r2SCAN+rVV10 gives 4L WS2 (AbA/BcB/AbA/BcB) (stacking written from the bottom layer up, anion sites capitalized, field-effect doping with two symmetric gates, 300 K electronic temperature, no relaxation upon doping) (remark: not checked against measurements) a layer-resolved hole fraction (layer 3 from the bottom, nh = 1×10¹³ cm⁻²) of 0.35, a layer-resolved hole fraction (layer 4 from the bottom, nh = 1×10¹³ cm⁻²) of 0.13, a layer-resolved hole fraction (layer 1 from the bottom, nh = 0.3×10¹³ cm⁻²) of 0.11, a layer-resolved hole fraction (layer 2 from the bottom, nh = 0.3×10¹³ cm⁻²) of 0.42, a layer-resolved hole fraction (layer 3 from the bottom, nh = 0.3×10¹³ cm⁻²) of 0.36 and a layer-resolved hole fraction (layer 4 from the bottom, nh = 0.3×10¹³ cm⁻²) of 0.11.